Computed values

NaCl-type cadmium selenide, (001) facet, 17.2 Å thick layer
functional: DFT (LDA)
remark: doubtful: it includes the strain energy of another functional's geometry
surface energy σ: 0.44 J m-2

WC-type NbN (P-6m2)
functional: WC
average DOS within approximately ±0.4 eV of the Fermi level: 0.132 states/eV per atom

Mo₂Se₃Te (P3m1), Br dopant on a Se site (BrSe) (site 1 of 3), 1-in-12 doping, with -3% equibiaxial strain parallel to (0001)
functional: DFT (LDA)
remark: doubtful: it includes the strain energy of another functional's geometry
energy of substitution: 0.78 eV

magnesium cadmium tin oxide MgCdSn₂O₆ (Cm)
functional: revPBE
remark: doubtful: it includes the strain energy of another functional's geometry
E_mix (ref. CdSnO₃ and MgSnO₃, both C2/m): 10.34 meV per atom

Co-Ni-Al compound CoNiAl (P3m1)
functional: DFT-PBE
remark: without LO-TO splitting
highest phonon wavenumber at q = 0 (without LO–TO splitting): 343 cm-1

Pb₆SnGeI₁₆, freestanding sheet
functional: DFT-PBE
heat of formation: -0.80 eV per atom

WMoSe4, sheet
functional: HSE03
valence band maximum below the vacuum level: 5.50 eV

hafnium diselenide (P2₁/c), (001) facet, 9.7 Å thick layer
functional: DFT-r2SCAN
electron affinity χ: 4.23 eV

Mn-Fe compound MnFe₂ (Fmmm)
functional: DFT-PBE
heat of formation: 0.06 eV per atom

InSbSe₂Te, freestanding sheet
functional: PBE+D3
remark: doubtful
electron affinity χ: 4.43 eV

NbCrP (Pnma), Mn substituting for Cr, 1 in 8
functional: MACE-MPA-0 (machine-learned potential)
energy of substitution: -0.44 eV

tungsten molybdenum selenide W₃MoSe₈ (Pmm2)
functional: PBE0@PBE
computed maximum bandgap in the neighbourhood of the Fermi energy: 1.939 eV
computed energy gap between occupied and unoccupied states: 1.939 eV

WSeTe (P6₃mc)
functional: DFT-PBE
electron effective mass: 0.46 mₑ

Sn₂GeSi (R3m), (11-20) facet, 8.5 Å slab, dangling bonds saturated with H
functional: PW91
valence band maximum below the vacuum level: 4.57 eV

CdZnTe2 (R3m), (11-20) surface, 6.8 Å film
functional: DFT-PBE
electron affinity χ: 3.72 eV

NbMoS4 (P-6m2), V substituting for Nb, 1 in 4
functional: PW91
remark: doubtful: the run may have ended in a false, metastable or unconverged electronic or spin state
average DOS within approximately ±0.4 eV of the Fermi level: 0.373 states/eV per atom
spin polarization P close to the Fermi level: -1.90 %
M_tot per cell: 0.364 Bohr magnetons
largest on-site spin moment: 0.159 Bohr magnetons

NaScSTe (R3m)
functional: DFT (LDA)
hole effective mass (harmonic mean over directions): 0.298 mₑ
modulus of rigidity (Hill average): 30.54 GPa
polycrystalline Young's modulus (Hill): 75.49 GPa
single-crystal elastic constant C11: 104.0 GPa
single-crystal elastic constant C12: 26.93 GPa

SnSi₅Ge₆ (Pmm2), neutral missing Si atom (VSi) (site 1 of 3), 24-atom host supercell, chemical potentials taken from the elemental phases
functional: RPBE
remark: doubtful
formation energy: 2.01 eV

WMoS₂Te₂ (P3m1), neutral antisite W on the S sublattice (WS) (next to 3 Mo), 24-atom simulation cell
functional: DFT (LDA)
computed energy gap between occupied and unoccupied states: 0.000 eV

tantalum niobium nitride TaNbN (P3m1), (11-20) facet, 7.7 Å thick layer
functional: DFT-PBEsol
average DOS within approximately ±0.2 eV of the Fermi level: 0.618 states/eV per atom

indium gallium arsenide InGaAs₂ (P3m1), neutral antisite As on the In sublattice (AsIn), 36-atom simulation cell
functional: PBE+D4
computed energy gap between occupied and unoccupied states: 0.000 eV

bixbyite indium oxide (Ia-3), Ce dopant on an In site (CeIn) (site 2 of 2), 1 of 16 replaced
functional: r2SCAN0+D4
remark: doubtful: the moment doesn't fit the electron count, so bands are partly filled on this k-mesh
computed maximum bandgap in the neighbourhood of the Fermi energy: 3.239 eV
computed energy gap between occupied and unoccupied states: 0.000 eV
M_tot per cell: 0.750 Bohr magnetons
largest on-site spin moment: 0.697 Bohr magnetons
measured: undoped In2O3 (Ia-3): band gap = 2.8 eV (indirect)

gallium yttrium nitride Ga₃YN₄ (P-43m), Co dopant on an Y site (CoY), 1 of 4 replaced
functional: DFT-PBEsol
remark: doubtful
M_tot per cell: 4 Bohr magnetons
largest on-site spin moment: 2.486 Bohr magnetons

titanium aluminide (P-3m1), (10-10) facet, 7.7 Å thick layer
functional: DFT (LDA)
remark: doubtful: it includes the strain energy of another functional's geometry
surface energy σ: 1.69 J m-2